First-principles data

| compound | symmetry | case | theory | N(E) within ~0.4 eV of EF [states/eV per atom] |
|---|---|---|---|---|
| Ag3Sc2 | I4/mmm | neutral Sc vacancy (V_Sc), 25 atoms per supercell | r²SCAN+D3(BJ)-ATM+SOC | 0.632 |